Computed values

- amorphous GaZnO_x (Ga/Zn = 1/2), Zn atom (bonded to 4 O at 1.87 to 2.20 Å), defect-free, melt-quenched sample 6: HSE06 on r2SCAN geometries (remark: such values missed their lab check; a learned potential made the glass; the sign means little, as η is near 1) ⁶⁷Zn NQCC (C_Q) -42.4 MHz